First-principles data

compound & system & method & remark & C_Q (e²qQ/h) of ²H [MHz] & η$_{Q}$ \\
\hline
a-InGaZnO$_{4}$ model prepared by cooling at 3 K/ps & H atom (neighbours Ga at 1.59 Å (which has 3 O), Zn at 1.84 Å (4 O); nearest O at 2.49 and 2.59 Å) at an O vacancy holding one H (charge -1; as H on metal; the missing O was bonded to 2 Ga and 2 Zn; nearest metals Zn at 1.3 Å, Zn at 1.6 Å, Ga at 2.3 Å, In at 2.8 Å and Ga at 3.2 Å) & LAK on r²SCAN geometries & such values missed their lab check, which had only other elements; a learned potential made the glass; it may ionize in a larger cell; metals trap two of the electrons, and in HSE06 such forms are almost never as stable as charge +1 & 0.089 & 0.05 \\